| compound | symmetry | method | remark | net moment [μB/atom] |
|---|---|---|---|---|
| NaCa3MgOs2Si2 | P4/nmm | r2SCAN+rVV10 | - | 0.00 |
| triclinic InNaGeSe4 | P1, #1 | r2SCAN+rVV10 | - | 0.00 |
| cubic OsSrBaLiO6 | F-43m, #216 | r2SCAN | - | 0.10 |
| orthorhombic Mo3HfScC5 | Pmn2_1, #31 | r2SCAN | - | 0.00 |
| tetragonal W2O11P2 | P4_2/m, #84 | r2SCAN+rVV10 | - | 0.00 |
| monoclinic CdLi6Ge3Te2S8 | C2, #5 | r2SCAN | - | 0.00 |
| rhombohedral TiMnCu6Sb6F42 | R-3, #148 | r2SCAN | the magnetic order is undecided | 0.09 |
| hexagonal ordered Hg0.25Zn0.75S | P6_3mc, #186 | r2SCAN+rVV10 | - | 0.00 |
| tetragonal Al6Be5Si5As16 | P-4, #81 | HSE06 | - | 0.00 |
| orthorhombic InO2H2F | Pmn2_1, #31 | HSE06+D3 | - | 0.00 |
| CaCuO2 | P4/mmm | HSE06 | - | 0.00 |
| cubic CoFeP | F-43m, #216 | r2SCAN | - | 1.33 |